Q: What does WC give for barium zincate (BaZnO2) in P3121, trigonal (uniaxial strain ∥ [0001]: +2%)?
A: The electron band mass is 0.35 m0.

Task: estimate the mBEEF result for TaCo4Ga3 in I4/mmm (remark: doubtful: it includes the strain energy of another functional's geometry).
Answer: heat of formation -0.41 eV per atom

Q: What does rVV10 give for C10H10Fe in P21/c, monoclinic (at 4 gigapascals) (remark: doubtful)?
A: The electron band mass is 2.64 m0.

Q: What does GGA-PBEsol give for CaCo2Sn2 intermetallic in I4/mmm, tetragonal?
A: The D(E) averaged from about 0.2 eV below to about 0.2 eV above E_F is 0.597 states/eV per atom, the G_VRH is 35.25 GPa, the polycrystalline Young's modulus (Hill) is 93.23 GPa, the elastic stiffness c11 is 124.6 GPa, the elastic stiffness c12 is 62.60 GPa and the elastic stiffness c13 is 68.63 GPa.

Q: What does MS1 give for Lu3Se2S in Immm, orthorhombic?
A: The calculated E_gap is 0.00 eV.

Task: estimate the SOGGA result for RuNiPtIn in F-43m.
Answer: V/N 14.6 Å³ per atom

Task: estimate the PET-OMAD-S (machine-learned potential) result for V2Pt3 in I4/mmm (remark: without LO-TO splitting).
Answer: ω_max(Γ) 311 1/cm

Task: estimate the r²SCAN+rVV10 result for the platinum vanadium molybdenum sulfide PtVMoS6 in Cm, monoclinic.
Answer: heat of formation -0.77 eV per atom

Q: What does WC give for Pt5Zn3 intermetallic in Cmmm, orthorhombic (uniaxial strain ∥ [001]: -2%)?
A: The D(E) averaged from about 0.2 eV below to about 0.2 eV above E_F is 0.559 states/eV per atom.

Q: What does GW (G0W0@r²SCAN) give for AgGaSO in Pc (P1 order with 50% unlike pairs)?
A: The median energy of optical transitions is 7.355 eV.

Q: What does PET-OMat-S (machine-learned potential) give for ZrPd6Ga intermetallic in Amm2, orthorhombic?
A: The heat of formation is -0.67 eV per atom.

Task: estimate the LDA result for B2 iron rhodium.
Answer: calculated E_gap 0.00 eV

Task: estimate the GGA-PBEsol result for In7PAs4Sb2 in R3m, rhombohedral.
Answer: V/N 29.6 Å³ per atom

Q: What does r²SCAN give for Sc3Pd2Ag in P4/mmm?
A: The a-axis lattice constant is 3.329 Å, the c lattice constant is 10.08 Å, the calculated density is 6.769 g/cm^3 and the nearest-neighbor distance averaged over all atoms is 2.872 Å.

Q: What does PET-OMat-S (machine-learned potential) give for Pb2SSe in I41/amd?
A: The V/N is 28.6 Å³ per atom.

Q: What does r²SCAN give for Ag2HgSnS3Se in Pm?
A: The calculated E_gap is 0.00 eV.